Simulation summary

We ran DFT-HSE06 on the (100) surface plane of La-Cu-Ga-Sn compound LaCu₂GaSn (P4/nmm, #129) (t_film = 4.4 Å) (remark: doubtful: it includes the strain energy of another functional's geometry) and found that its surface energy is 1.17 J/m².
When the (0001) surface of ScZr3In3 (P63/m) (12.2 Å film) is calculated with r2SCAN+rVV10, the surface energy is 1.41 J/m².
We ran PET-OMat-S (machine-learned potential) on the (010) surface plane of zinc tungsten oxide (ZnWO₄) (P2₁/c, #14) (t_film = 7.0 Å) and found that its surface energy is 0.57 J/m².
When the (010) surface plane of tungsten arsenide (WAs₂) (C2/m, #12) (t_film = 9.9 Å) is calculated with DFT (LDA) (remark: doubtful: it includes the strain energy of another functional's geometry), the surface energy is 1.73 J/m².
When a (110)-oriented ordered Ta₀.₅Nb₀.₅W₀.₅Mo₀.₅ surface (P4mm, #99) (t_film = 11.3 Å) is calculated with DFT-HSE06 (remark: doubtful: it includes the strain energy of another functional's geometry), the surface energy is 3.02 J/m².
When a (100)-oriented ordered LaSe₀.₈S₀.₂ surface (I4/mmm, #139) (t_film = 4.2 Å) is calculated with DFT-HSE06 (remark: doubtful: it includes the strain energy of another functional's geometry), the surface energy is 0.93 J/m².
When the (100) surface of NbAu (Cmme) (7.2 Å film) is calculated with DFT-HSE06 (remark: doubtful: it includes the strain energy of another functional's geometry), the surface energy is 1.76 J/m².
When the (110) surface plane of Cu-In compound CuIn₃ (P2₁/m, #11) (t_film = 7.1 Å) is calculated with r2SCAN+D4, the surface energy is 0.68 J/m².
We ran SevenNet-0 (machine-learned potential) on the (11-20) surface plane of yttrium hafnium nitride (YHfN₂) (R-3m, #166) (t_film = 6.5 Å) and found that its surface energy is 1.71 J/m².
When the (001) surface plane of Mg-Rh-Zn compound MgRhZn (I4/mmm, #139) (t_film = 6.8 Å) is calculated with DFT-PBEsol, the surface energy is 0.83 J/m².
We ran DFT-PBEsol on the (11-20) surface plane of Ir-Co-Ag compound IrCo₄Ag₃ (P3m1, #156) (t_film = 4.0 Å) and found that its surface energy is 1.97 J/m².
We ran DFT (LDA) on the (0001) surface plane of Sc-Ir-Ni compound Sc₄IrNi₂ (R-3m, #166) (t_film = 14.4 Å) (remark: doubtful: it includes the strain energy of another functional's geometry) and found that its surface energy is 1.15 J/m².